Calculated properties

Compound  Symmetry  System  Functional  Remark  Surface energy [J/m2]
Nb6WRh  I4/mmm  (100) surface, 9.1 Å film  HSE12  doubtful: it includes the strain energy of another functional's geometry  2.69
Al2SrAs2 (11-20)  P63/mmc  4.0 Å thick  vdW-DF2  doubtful: it includes the strain energy of another functional's geometry  0.57
TaCo6Ge6  P6/mmm  (10-11) surface, 3.7 Å film  DFT-r2SCAN  -  1.53
NiNdSb2 (100)  P4/nmm  4.3 Å thick  PBEsol+SOC  -  0.88
MgZn3SSe3  Cm  (010) surface, 4.0 Å film  DFT-HSE06  -  0.31
RuZr5 (100)  C2/m  5.1 Å thick  TM  doubtful: it includes the strain energy of another functional's geometry  1.84
HgCdMg2Se4 (11-20)  P3m1  4.3 Å thick  DFT-HSE06  -  0.27
Sr2CN2F2 (11-20)  P-3m1  4.0 Å thick  optB88-vdW  doubtful: it includes the strain energy of another functional's geometry  0.67
Au8Ir (110)  I4/mmm  6.1 Å thick  PET-MAD-S 1.6 (machine-learned potential)  -  1.13
CaHOAt (010)  C2/m  6.2 Å thick  PET-MAD-S 1.6 (machine-learned potential)  -  0.39
AuZr3C (110)  Cmcm  6.5 Å thick  DFT-PBEsol  -  2.17
Al4RhIr3 (100)  I4/mmm  6.3 Å thick  r²SCAN+SOC  doubtful: it includes the strain energy of another functional's geometry  2.13
TlLi2Cl3 (010)  Immm  10.2 Å thick  vdW-DF-C09  -  0.31
TaHfC2 (110)  P4/nmm  11.3 Å thick  DFT-HSE06  doubtful: it includes the strain energy of another functional's geometry  1.67
NiZrSi2 (001)  Cmcm  3.8 Å thick  DFT-PBEsol  -  1.79
SnScO2 (11-20)  R-3m  6.4 Å thick  MS1  doubtful: it includes the strain energy of another functional's geometry  1.13
Ag2Au2Mg3 (10-11)  R-3m  11.7 Å thick  DFT-r2SCAN  -  1.12
Pd7Mo (100)  I4/mmm  9.7 Å thick  vdW-DF3-opt2  doubtful: it includes the strain energy of another functional's geometry  2.12
FeMnCaGe2 (100)  I-4m2  3.9 Å thick  PET-OMat-S (machine-learned potential)  -  1.21
AlInAsSb (100)  Pmn21  15.1 Å thick  SG4  doubtful: it includes the strain energy of another functional's geometry  0.49
AgBa2LiP2 (11-20)  P-6m2  11.1 Å thick  rev-vdW-DF2  doubtful: it includes the strain energy of another functional's geometry  0.89
MoSc5N6 (010)  C2/m  4.7 Å thick  DFT-HSE06  doubtful: it includes the strain energy of another functional's geometry  2.94
Co2Ge3O8  C2/m  (100) surface, 14.3 Å film  DFT-r2SCAN  doubtful: the cells may be in different spin or electronic states, so their differences needn't come from the stated change  0.71
PbSnSSe  P21/m  (010) surface, 8.4 Å film  DFT-PBEsol  -  0.27
La2PtAs2  P63/mmc  (10-10) surface, 11.3 Å film  DFT-HSE06  doubtful: it includes the strain energy of another functional's geometry  1.35
NiMo2 (101)  I4/mcm  3.7 Å thick  DFT-PBEsol  -  2.91
La2NiGa6  Fm-3m  (110) surface, 9.4 Å film  DFT (LDA)  doubtful: it includes the strain energy of another functional's geometry  1.25
RhCaN (110)  P4/mmm  7.5 Å thick  DFT-HSE06  doubtful: it includes the strain energy of another functional's geometry  0.77
La2PdAs  Cmcm  (001) surface, 8.7 Å film  PET-OMat-S (machine-learned potential)  -  0.95
CuNiBa2 (11-20)  R3m  4.3 Å thick  DFT-r2SCAN  -  0.52
AlWN2 (11-20)  P3m1  7.5 Å thick  optB88-vdW  doubtful: it includes the strain energy of another functional's geometry  1.93
GaNi2Zr2Sb (110)  I-42d  6.3 Å thick  DFT-HSE06  doubtful: it includes the strain energy of another functional's geometry  2.00